Computed values

According to HSE06-D3(BJ)//r2SCAN+rVV10, an inhibitor layer of 1,3-dimethylimidazol-2-ylidene (bound by IMe + H* → C5H9N2*) on methylated amorphous SiO2 as a model for SiOCH, with 2.8 Si–CH3 nm⁻² and 1.4 OH nm⁻² (in-plane cell area 1.45 nm²) (remark: r2SCAN+rVV10 missed its lab check on layers' densities and losses; one more molecule would fit; one patch of a glass that a learned potential made; the slab may have a lower form; this layer may not form) has a saturation coverage (until sites run out or further molecules gain over 0.7 eV less than the first) of 1.4 molecules per nm².